Task: estimate the r²SCAN with HSE06 band edges result for Ni at the Zn position in MgZn3Se4 (#215) (atomically ordered alloy, growth limit most favourable to defect formation, nickel and zinc chemical potentials of -0.33 and -1.31 eV, respectively, measured from the elements) (remark: not checked against measurements).
Answer: formation energy at the VBM for charge state +1 0.14 eV, formation energy at the VBM for charge state 0 0.54 eV, formation energy at the VBM for charge state -1 2.58 eV, formation energy at the VBM for charge state -2 6.07 eV and ΔH_f (E_F = E_VBM + E_g/2) 0.54 eV

Task: estimate the r²SCAN with HSE06 band edges result for W at the Hf position in HfZrO4 (#2) (atomically ordered alloy, growth limit most favourable to defect formation, tungsten and hafnium chemical potentials of 0 and -5.11 eV, respectively, measured from the elements) (remark: not checked against measurements).
Answer: formation energy at the VBM for charge state -3 16.19 eV

Task: estimate the r²SCAN with HSE06 band edges result for Rh at the Te position in alpha-TeO2 (dopant-favourable growth limit, (Δμ_Rh, Δμ_Te) = (-0.32, -0.61) eV with respect to the elements) (remark: not checked against measurements).
Answer: formation energy at the VBM for charge state +4 -0.33 eV, formation energy at the VBM for charge state +3 0.12 eV, formation energy at the VBM for charge state +2 0.93 eV, formation energy at the VBM for charge state +1 1.58 eV, formation energy at the VBM for charge state 0 2.59 eV and formation energy at the VBM for charge state -1 4.01 eV

Task: estimate the r²SCAN+rVV10 with HSE06 band edges result for Ge at the Bi position in BiSbTe3 (#10) (atomically ordered alloy, growth limit most favourable to defect formation, germanium and bismuth chemical potentials of -0.26 and -0.67 eV, respectively, measured from the elements) (remark: an unsure finite-size correction; not checked against measurements).
Answer: formation energy at the VBM for charge state -1 0.38 eV and ΔH_f (E_F = E_VBM + E_g/2) 0.08 eV

Task: estimate the r²SCAN+rVV10 with HSE06 band edges result for Ag at the Sb position in antimonselite (Sb2Se3) (4c Wyckoff site, 6-fold coordinated by selenium at 2.95 Å on average, optimal growth conditions for incorporation, silver and antimony chemical potentials of -0.16 and -0.65 eV relative to the pure elements) (remark: not checked against measurements).
Answer: formation energy at the VBM for charge state +2 0.80 eV and formation energy at the VBM for charge state +1 0.75 eV

Task: estimate the r²SCAN+rVV10 with HSE06 band edges result for Ag in an interstitial position in AlSb (#216) (optimal growth conditions for doping, Ag at 0 eV on a chemical-potential scale where the pure element is 0) (remark: a lower state may be missing; not checked against measurements).
Answer: formation energy at the VBM for charge state +1 0.51 eV

Q: What does r²SCAN with HSE06 band edges give for Mo at the Al position in alpha-AlF3 (dopant-favourable growth limit, (Δμ_Mo, Δμ_Al) = (0, -5.07) eV with respect to the elements) (remark: not checked against measurements)?
A: The formation energy at the VBM for charge state -2 is 20.57 eV.

Task: estimate the r²SCAN+rVV10 with HSE06 band edges result for O in an interstitial position in Al4Sb3As (#215) (chemically ordered alloy, growth conditions giving the lowest formation energy, Δμ(O) = -5.29 eV with respect to elemental O) (remark: a lower state may be missing; the defect may not keep this charge in a larger cell; not checked against measurements).
Answer: formation energy at the VBM for charge state +2 3.30 eV

Q: What does HSE06 give for Re at the Li position in ferroelectric LiNbO3 (#161) (Δμ_i = 0 for all elements, relative to the elemental phases) (remark: a hybrid suits this metal reservoir poorly; not checked against measurements)?
A: The formation energy at the VBM for charge state 0 is 5.21 eV.

Q: What does r²SCAN with HSE06 band edges give for Y on In's site in InAlP2 (P-4m2) (in the growth that favours it most, with chemical potentials relative to the elements of -3.71 eV for Y and -0.71 eV for In) (remark: not checked against measurements)?
A: The formation energy at the VBM for charge state 0 is 1.88 eV and the ΔH_f (E_F = E_VBM + E_g/2) is 1.88 eV.

Task: estimate the r²SCAN+rVV10 with HSE06 band edges result for Au at the Pb position in rock-salt PbSe (#225) (dopant-favourable growth limit, (Δμ_Au, Δμ_Pb) = (0, -1.16) eV with respect to the elements) (remark: not checked against measurements).
Answer: formation energy at the VBM for charge state +1 1.45 eV, formation energy at the VBM for charge state -1 1.00 eV and ΔH_f (E_F = E_VBM + E_g/2) 0.64 eV

Q: What does r²SCAN with HSE06 band edges give for Cr in an interstitial position in Si2CN4 (#41) (with Δμ_Cr = -1.75 eV relative to the elemental phase) (remark: a lower state may be missing; the host itself is unstable; the chemical potentials are unsure; an unsure finite-size correction; not checked against measurements)?
A: The formation energy at the VBM for charge state +3 is -1.43 eV, the formation energy at the VBM for charge state +2 is -1.38 eV, the formation energy at the VBM for charge state -3 is 17.76 eV and the formation energy at the VBM for charge state -4 is 23.43 eV.

Task: estimate the r²SCAN+rVV10 with HSE06 band edges + a hydrogenic model with r²SCAN's band mass result for Br at the Te position in rhombohedral Bi2Te3 (Wyckoff site 3a, coordination number 6 with Bi ligands, mean distance 3.27 Å, optimal growth conditions for this dopant, elemental-referenced chemical potentials -1.19 eV (Br) and -0.45 eV (Te)) (remark: not checked against measurements).
Answer: formation energy at the VBM for charge state 0 0.47 eV

Task: estimate the r²SCAN with HSE06 band edges result for Re at the Mg position in MgZn7Se8 (#216) (ordered alloy phase, chemical potential of rhenium set to 0 eV and of magnesium to 0 eV, measured from their elemental values) (remark: the defect may not keep this charge in a larger cell; an unsure finite-size correction; not checked against measurements).
Answer: formation energy at the VBM for charge state +4 3.89 eV

Task: estimate the r²SCAN with HSE06 band edges result for Co at the Ti position in Pb2ZrTiO6 (#160) (dopant-favourable growth limit, (Δμ_Co, Δμ_Ti) = (-1.77, -8.05) eV with respect to the elements) (remark: not checked against measurements).
Answer: formation energy at the VBM for charge state +2 1.11 eV, formation energy at the VBM for charge state +1 0.93 eV, formation energy at the VBM for charge state 0 1.53 eV, formation energy at the VBM for charge state -1 2.41 eV, formation energy at the VBM for charge state -2 4.43 eV and ΔH_f (E_F = E_VBM + E_g/2) 0.47 eV

Q: What does HSE06 give for Na on Ti's site in rutile TiO2 (P42/mnm) (with the pure elements as reservoirs) (remark: a hybrid suits this metal reservoir poorly; not checked against measurements)?
A: The formation energy at the VBM for charge state -1 is 10.70 eV.

Q: What does r²SCAN with HSE06 band edges give for Be at the Zn position in Zn2SnO4 (#91) (Wyckoff site 4a, coordination number 6 with O ligands, mean distance 2.13 Å, optimal growth conditions for this dopant, elemental-referenced chemical potentials -3.15 eV (Be) and -0.48 eV (Zn)) (remark: not checked against measurements)?
A: The formation energy at the VBM for charge state +2 is 0.52 eV, the formation energy at the VBM for charge state 0 is 1.07 eV and the ΔH_f (E_F = E_VBM + E_g/2) is 1.07 eV.

Task: estimate the r²SCAN with HSE06 band edges result for interstitial Ti in MgAl2O4 spinel (Fd-3m) (in the growth that favours it most, with chemical potentials relative to the elements of -0.44 eV for Ti) (remark: a lower state may be missing; not checked against measurements).
Answer: formation energy at the VBM for charge state +2 -3.67 eV, formation energy at the VBM for charge state +1 2.52 eV, formation energy at the VBM for charge state 0 9.44 eV, formation energy at the VBM for charge state -1 16.87 eV, formation energy at the VBM for charge state -2 24.02 eV and formation energy at the VBM for charge state -3 31.93 eV